DFT results

At the rMS-RPBEl level, AgCuO2 [Pmmm] shows a density of states within about 0.2 eV of the Fermi level of 0.487 states/eV per atom and a mean Fermi velocity of 3.339 10⁵ m/s.
At the PBEsol level, LiSbTe2 [P4mm] shows an energy of formation of -0.41 eV/atom.
According to PBEsol, Zn3TeS2 [I2_12_12_1] (+1% (001) biaxial strain) has a lowest optical phonon at the zone centre (negative if imaginary) of 45.91 cm⁻¹.
According to r2SCAN, BaCaGa4O8 [Imm2] has a static permittivity of 11.3.
At the r2SCAN level, L10 IrMn [P4/mmm] (strained +3.6% in shear between [110] and [001]) shows a mean distance to the nearest neighbour of 2.602 Å, a shortest distance from Mn to its first shell of neighbours of 2.602 Å and a longest distance from Mn to its first shell of neighbours of 2.762 Å.
At the rev-vdW-DF2 level, D022 titanium trialuminide [I4/mmm] shows a density of states within about 0.2 eV of the Fermi level of 0.443 states/eV per atom and a mean Fermi velocity of 4.599 10⁵ m/s.
At the LDA level, MgSbO3 [R-3] shows a computed band gap of 1.94 eV.
According to PET-MAD-S 1.6 (machine-learned potential), Fr2Ag3Au3S4 [P-1] (remark: doubtful: it relaxed to a cell whose proportions differ from the given one's by over 8%) has a bulk modulus of 11 GPa.
According to r2SCAN+D3(BJ)-ATM, Be2PN3 [Cmc2_1] (+0.75% uniaxial strain parallel to [001]) has a static permittivity of 8.6.
At the HSE06 level, MgZnS2 [I-42d] (remark: without LO-TO splitting) shows a top optical phonon of 352 cm-1.
According to rSCAN, HfAuIn [F-43m] has a computed band gap of 0.48 eV.
According to optB88-vdW, D1a WNi4 (+1% uniaxial strain parallel to [100]) has a density of states within about 0.2 eV of the Fermi level of 0.905 states/eV per atom.